Calculated properties

FeOTe [Pmma, #51] / r2SCAN+rVV10 / C11: 184 GPa / C12: 18.9 GPa / C13: 178 GPa / C22: 129 GPa / C23: 29.8 GPa / C33: 279 GPa
MgPdIn4 [I4/mcm, #140] / r2SCAN / reflectance at a wavelength of 450 nm: 73 % / reflectance at a wavelength of 550 nm: 73 % / reflectance at a wavelength of 633 nm: 71 % / reflectance at a wavelength of 650 nm: 70 %